DFT results

According to r²SCAN, a (100)-oriented tetragonal Ba6CaMg surface in I4/mmm, #139 (12.7 Å film) has a calculated band gap of 0.0 eV.
At the WC level, a (010)-oriented triclinic ZrTiSi4 surface in P-1, #2 (15.1 Å film) (remark: doubtful: it includes the strain energy of another functional's geometry) shows a surface energy of 1.9 J/m².